compound, theory, "shortest C-Ru distance (adsorbate C, surface Ru) [Å]", "shortest O-Ru distance (adsorbate O, surface Ru) [Å]", maximum C-C bond length within the adsorbate [Å], d(C–O) in the adsorbate [Å]
CHCCHCCHCO adsorbed on the Ru(0001) surface, rev-vdW-DF2, 2.06, 2.10, 1.45, 1.31